Calculated properties

pristine monoclinic HfO2(-111), reaction Hf* + 2 BBr3(g) → [2 B in Hf's place, with 2 Br adsorbed]* + HfBr4(g) at a top Hf atom (originally bonded to 6 O), 1.31 nm² surface cell
functional: ωB97M-V//r2SCAN+rVV10
remark: not checked against measurements
ΔE_conv: -5.61 eV

pristine bixbyite In2O3(111) surface, reaction In* + AlCl3(g) → [1 Al in In's place]* + InCl3(g) at a top In atom (originally bonded to 5 O), 1.78 nm² surface cell
functional: ωB97M-V//r2SCAN+rVV10
remark: not checked against measurements
ΔE_conv: -0.85 eV